Computed values

FeSbO4 (Cmmm), at 600 K
functional: r2SCAN+U
median group speed of heat-carrying modes in the direction of best heat conduction: 3.5 km s⁻¹
median relaxation time τ of the heat carriers in the direction of maximum thermal conductivity: 3.9 ps

calcium copper platinum oxide Ca7CuPt2O12 (C2, #5), absolute temperature 300 K
functional: DFT (r2SCAN)
percentage ratio of third-order to harmonic forces under classical thermal sampling: 16
percent of heat-carrying phonon scattering due to four-phonon processes: 8
off-diagonal contribution to lattice thermal conductivity in percent: 20

B1 Hf4 N3 (Pm-3m, #221)
functional: DFT (r2SCAN)
ρ(300 K): 21 μΩ cm

yttrium silver silicide YAgSi (P-62m, #189), p-type carriers
functional: HSE06 + spin-orbit coupling
thermoelectric power (TEP) at 600 K with doping of 1e+18 per cubic centimetre: -21 μV K⁻¹
thermoelectric power (TEP) at 600 K with doping of 1e+19 per cubic centimetre: -20 μV K⁻¹
thermoelectric power (TEP) at 600 K with doping of 1e+20 per cubic centimetre: -11 μV K⁻¹
thermoelectric power (TEP) at 600 K with doping of 1e+21 per cubic centimetre: 53 μV K⁻¹

calcium indium phosphide Ca3InP3 (Pnma, #62)
functional: r2SCAN + spin-orbit coupling
σaa/τ at zero doping and T = 600 K: 8.5e-06 ×10¹⁸ per Ω m s
σaa/τ at zero doping and T = 900 K: 0.0012 ×10¹⁸ per Ω m s
ratio of b-axis electrical conductivity to relaxation time at 600 K without doping: 3.1e-05 ×10¹⁸ per Ω m s
ratio of b-axis electrical conductivity to relaxation time at 900 K without doping: 0.0043 ×10¹⁸ per Ω m s
σc/τ (undoped, 600 K): 5.3e-06 ×10¹⁸ per Ω m s
σc/τ (undoped, 900 K): 0.00064 ×10¹⁸ per Ω m s

sodium gadolinium selenide NaGdSe2 (R-3m, #166)
functional: r2SCAN+rVV10
dNN(Gd–Se): 2.89 Å
dNN(Na–Se): 3.01 Å

potassium lithium arsenide KLi2As (Pmmn, #59), electron carriers
functional: HSE06 + spin-orbit coupling
thermoelectric power (TEP) at room temperature with doping of 1e+18 per cubic centimetre: -321 μV K⁻¹
thermoelectric power (TEP) at room temperature with doping of 1e+19 per cubic centimetre: -143 μV K⁻¹
thermoelectric power (TEP) at room temperature with doping of 1e+20 per cubic centimetre: -41 μV K⁻¹

lithium ruthenium fluoride Li2RuF6 (P4_2/mnm, #136), absolute temperature 300 K
functional: DFT (r2SCAN)
percentage ratio of third-order to harmonic forces under classical thermal sampling: 19
percent of heat-carrying phonon scattering due to four-phonon processes: 12
off-diagonal contribution to lattice thermal conductivity in percent: 12

monoclinic Cu2GeS3 (Cc, #9), electron carriers
functional: r2SCAN + spin-orbit coupling
remark: The undoped crystal's own electrons and holes change the coefficient by 10 μV/K or more up to 10¹⁸ per cm³ at 600 K and up to 10¹⁹ at 900 K, and the second set's often at heavier doping and lower temperature too. Those values hang on the gap, and on giving electrons and holes the same relaxation time. r2SCAN usually makes a gap too narrow. HSE06 gives these bands a gap of 1.20 eV
maximum S²σ/τ at room temperature for abs(S) ≥ 100 μV/K: 1.4 ×10¹⁰ W/(m K² s)

Ba1 N1 Nb1 O2 (P4mm, #99)
functional: DFT (r2SCAN)
convex hull distance ΔE_hull: 25 meV atom⁻¹
cohesive energy: 6.31 eV/atom
volumetric mass density: 6.26 g/cm³

TiSi2O6 (C2/c)
functional: DFT (r2SCAN)
Ti a-axis RMS displacement at 298 K: 0.064 Å
root-mean-square displacement of titanium atoms along b at 298 K: 0.062 Å
Ti c-axis RMS displacement at 298 K: 0.067 Å
Si a-axis RMS displacement at 298 K: 0.063 Å
root-mean-square displacement of silicon atoms along b at 298 K: 0.072 Å
Si c-axis RMS displacement at 298 K: 0.061 Å

lithium indium sulfide LiInS2 (Pna2_1, #33)
functional: DFT (r2SCAN)
maximum longitudinal piezoelectric coefficient e33*: 0.37 C m⁻²
maximum longitudinal piezoelectric coefficient d33*: 7.8 pC/N
largest shear component of the piezoelectric strain tensor: 11.9 pC/N
hydrostatic piezoelectric strain coefficient (magnitude): 0.4 pC/N
highest longitudinal piezoelectric coefficient g: 105 mV m/N
highest electromechanical coupling constant K² (thickness mode): 2.6 %

strontium aluminum telluride SrAl2Te4 (P4/nbm, #125)
functional: r2SCAN+rVV10
average frequency weighted by the Sr partial VDOS: 87 cm⁻¹
average frequency weighted by the Al partial VDOS: 279 cm⁻¹
average frequency weighted by the Te partial VDOS: 99 cm⁻¹

strontium bismuth oxide Sr4Bi2O (I4/mmm, #139)
functional: HSE06 + spin-orbit coupling
σaa/τ at zero doping and T = 600 K: 0.00085 ×10¹⁸ per Ω m s
σaa/τ at zero doping and T = 900 K: 0.026 ×10¹⁸ per Ω m s
σc/τ (undoped, 600 K): 0.00023 ×10¹⁸ per Ω m s
σc/τ (undoped, 900 K): 0.0078 ×10¹⁸ per Ω m s

Al2 O9 Se3 (P6_3/m, #176), absolute temperature 300 K
functional: DFT (r2SCAN)
median group speed of heat-carrying modes in the direction of best heat conduction: 2.9 km s⁻¹
median relaxation time τ of the heat carriers in the direction of maximum thermal conductivity: 13 ps

Cr2TiO5 (Cmcm), at 600 K
functional: r2SCAN+U
intragrain lattice thermal conductivity along a for a grain size of 100 nm: 8.4 W m⁻¹ K⁻¹
b-axis lattice thermal conductivity of a single 100 nm grain: 7.5 W m⁻¹ K⁻¹
lattice contribution to the thermal conductivity along c within one grain of size 100 nm: 8.7 W m⁻¹ K⁻¹

RbCu3Se2 (P-3m1)
functional: r2SCAN+rVV10
avg. on-site spring constant k of Rb: 31 N/m
avg. on-site spring constant k of Cu: 103 N/m
avg. on-site spring constant k of Se: 140 N/m

cubic Hf3N4
functional: DFT (r2SCAN)
maximum longitudinal piezoelectric coefficient e33*: 1.25 C m⁻²
maximum longitudinal piezoelectric coefficient d33*: 5.9 pC/N
largest shear component of the piezoelectric strain tensor: 10.2 pC/N
hydrostatic piezoelectric strain coefficient (magnitude): 0.0 pC/N
highest longitudinal piezoelectric coefficient g: 15.8 mV m/N
highest electromechanical coupling constant K² (thickness mode): 1.2 %

sodium holmium chloride Na3HoCl6 (P2_1/c, #14)
functional: hybrid DFT (HSE06)
electronic contribution to the dielectric constant: 2.65
refractive index (RI): 1.63
birefringence magnitude: 0.008
normal-incidence reflectance below the band gap: 0.057
electronic polarizability: 20.4 Å³ per formula unit

yttrium indium zirconium telluride Y3In3ZrTe8 (R-3m, #166)
functional: r2SCAN+rVV10
Y c-axis RMS displacement at 298 K: 0.115 Å
u_rms,⊥c(Y, 298 K): 0.099 Å
In c-axis RMS displacement at 298 K: 0.142 Å
u_rms,⊥c(In, 298 K): 0.151 Å
Zr c-axis RMS displacement at 298 K: 0.109 Å
u_rms,⊥c(Zr, 298 K): 0.106 Å

Mg(BF4)F (C2/c), holes
functional: r2SCAN + spin-orbit coupling
remark: The holes are so heavy that they may hop rather than move in bands, which the calculation assumes
peak thermoelectric power factor per relaxation time at room temperature: 3.6 ×10¹⁰ W/(m K² s)
peak thermoelectric power factor per relaxation time at 600 K: 2.7 ×10¹⁰ W/(m K² s)
peak thermoelectric power factor per relaxation time at 900 K: 2.2 ×10¹⁰ W/(m K² s)

cobalt indium titanium sulfide CoInTiS3 (P2_1/m, #11), absolute temperature 300 K
functional: r2SCAN+rVV10
median heat-carrier MFP: 4.1 nm
κ-weighted median phonon speed: 1.8 km s⁻¹
median relaxation time of heat-carrying phonons: 2.2 ps

anti-Ruddlesden-Popper Ca4Sb2O (I4/mmm, #139)
functional: r2SCAN+rVV10
remark: without LO-TO splitting
maximum zone-center phonon frequency (no LO-TO splitting): 353 cm⁻¹

cadmium platinum fluoride CdPtF6 (R-3, #148), p-type carriers
functional: HSE06 + spin-orbit coupling
remark: The holes are so heavy that they may hop rather than move in bands, which the calculation assumes
peak thermoelectric power factor per relaxation time at room temperature: 6.7 ×10¹⁰ W/(m K² s)
peak thermoelectric power factor per relaxation time at 600 K: 4.2 ×10¹⁰ W/(m K² s)
peak thermoelectric power factor per relaxation time at 900 K: 3.0 ×10¹⁰ W/(m K² s)